Calculated properties

non-crystalline In–Ga–Zn oxide with [In]:[Ga]:[Zn] = 5:1:6, O atom (of a hydroxyl; neighbours Zn at 2.05 Å (which has 4 O), In at 2.18 Å (6 O), In at 2.22 Å (5 O); H at 1.020 Å; 1.02 Å from the defect) at interstitial H (charge +1; as a hydroxyl; nearest metals Zn at 2.2 Å, In at 2.5 Å, Zn at 2.5 Å, In at 2.5 Å and In at 2.6 Å); r2SCAN ΔSCF (remark: a learned potential made the glass; without the cell's charged background, about 0.2 eV higher per unit of positive charge); O 1s core-level binding energy shift relative to the O average in the defect-free film 0.87 eV
wurtzite Al0.67Sc0.33N(0001) film sandwiched between two Pt(111) electrodes under short-circuit boundary conditions, 8 cation planes thick, ordered alloy with zigzag chains of the rarer cation, fcc Pt strained to fit the film, abrupt single-domain model, with Ga in place of all the outermost cations at its top interface, polarized away from the top interface, planes counted from the interface that the polarization points away from; r2SCAN+rVV10 (remark: not checked against measurements); layer-resolved out-of-plane cation–anion polar shift (cation layer 7) 0.52 Å; layer-resolved out-of-plane cation–anion polar shift (cation layer 8) 0.57 Å
4H-SiC(1-100)/SiO2 interface structure, O atom (bonded to 1 C at 1.44 Å and 1 Si at 1.62 Å with an angle of 122°; 2.6 Å from the defect's centre; 1.0 Å into the amorphous SiO2 from the interface) at a Si dangling bond (backed by three C) (charge 0; spin moment 1 μB; 0.4 Å into the 4H-SiC from the interface) in a stack; PBEsol ΔSCF on HSE06 geometries (remark: atoms' shifts narrowly missed their lab check; one small model of the interface; the mean of any spin-split line); ΔBE (O 1s, same atom, with defect minus without) -0.14 eV
a-Ta2O5 between two TiN(001) contacts, Ta atom (bonded to 4 O at 1.88 to 2.01 Å and 1 N at 2.15 Å; 2.3 Å into the amorphous Ta2O5 from the electrode's outer plane) in a stack; r2SCAN ΔSCF (remark: atoms' shifts narrowly missed their lab check; one small model of the interface; a final state screened by an electron from the metal, up to 1 eV under the poorly screened one; the oxide's binding energies are probably too high); Ta 4f chemical shift with respect to TaF5 vapour (solid's binding energy from the Fermi level, vapour's from the vacuum level) -10.59 eV
reaction Ni(iPr-dad)2(g) + 12 HCOOH(g) → Ni(s) + 4 HCN(g) + 24 CO(g) + 26 H2(g), iPr-dad: 1,4-diisopropyl-1,4-diazabutadiene; rev-vdW-DF2 (remark: this method missed its lab check, putting depositions too far uphill); ΔE_rxn (electronic) 39.52 eV; reaction Gibbs energy at 200 °C with all gaseous species at partial pressures of 1 bar 5.25 eV; reaction Gibbs energy at 300 °C with all gaseous species at partial pressures of 1 bar -0.46 eV; reaction Gibbs energy at 400 °C with all gaseous species at partial pressures of 1 bar -6.22 eV
bare Cu(111), C atom (bonded to 3 H and C; one of 6 alike) of intact adsorbed 2,2,6,6-tetramethyl-3,5-heptanedione (enol), coverage 0.67 per nm²; RPBE ΔSCF on r2SCAN+rVV10 geometries (remark: its lab check passed, but had no case like this); C 1s binding energy (referenced to the Fermi level, calibrated to one measured line) 284.73 eV
dissociation step *CH3OH → *CH3 + *OH on I/Mo(110) with 6.2 I atoms per nm² already on the surface, 1.12 nm² cell; optB88-vdW//rev-vdW-DF2 (remark: the same calculation in rev-vdW-DF2 missed its lab check on clean surfaces' barriers; only an estimate, as no saddle converged); activation energy from the adsorbed reactant 1.07 eV; E_a,rev (from separately adsorbed products) 2.24 eV; transition-state energy referenced to the vapour-phase reactant 0.49 eV; coverage-induced shift of the transition-state energy from its clean-surface value, both relative to the gas phase 0.34 eV
displacement of one H2O from aqueous [Ce(H2O)8]³⁺ by CO3²⁻ to form [Ce(CO3)(H2O)7]⁺, ligand, in any protonation state: carbonate; ωB97M-V/SMD//B3LYP-D4 with 12 explicit outer waters (remark: this method missed its lab check; the method's mean absolute error on like measurements is 2.5 log units); binding constant expressed as log10 K at 25 °C 10.5; standard Gibbs free energy of reaction at 25 °C -60.1 kJ/mol
(100) LiF, ligand transfer F* + ZrCl4 → Cl* + ZrFCl3, which hands Cl to a top Li atom (originally bonded to 5 F), 1.18 nm² cell; ωB97M-V//r2SCAN+rVV10 (remark: not checked against measurements); binding energy of the reactant on the surface before reaction (negative if bound) -1.00 eV; energy of the separated products relative to the separated reactants 0.04 eV
amorphous Ga2O3 (a-Ga2O3), Ga atom (bonded to 5 O; to 4 O without the defect; 3.24 Å from the defect) at an O vacancy (charge +2; the missing O was bonded to 3 Ga; nearest metals Ga at 1.9 Å, Ga at 2.2 Å, Ga at 2.9 Å, Ga at 3.0 Å and Ga at 3.2 Å); HSE06 on r2SCAN geometries (remark: such values missed their lab check; a learned potential made the glass; includes a lasting rearrangement of the glass); ⁷¹Ga quadrupolar coupling constant C_Q -13.4 MHz
amorphous InGaZnO4 (cooled at 3 K/ps), O atom (bonded to 1 In and 2 Zn; 3.75 Å from the defect) at interstitial H (charge +1; as a hydroxyl; nearest metals Ga at 2.5 Å, In at 2.7 Å, Ga at 2.9 Å, In at 3.1 Å and Zn at 3.1 Å); HSE06 on r2SCAN geometries (remark: such values missed their lab check; a learned potential made the glass); ¹⁷O quadrupolar coupling constant C_Q 4.64 MHz
aqueous redox couple [SbOF3(OH)2]²⁻/[SbF3(OH)2]²⁻, written as [SbOF3(OH)2]²⁻ + 2 H⁺ + 2 e⁻ ⇌ [SbF3(OH)2]²⁻ + H2O; ωB97M-V/C-PCM//B3LYP-D4 with no outer waters (remark: the same calculation in ωB97M-V/SMD missed its lab check); standard electrode potential vs SHE 0.57 V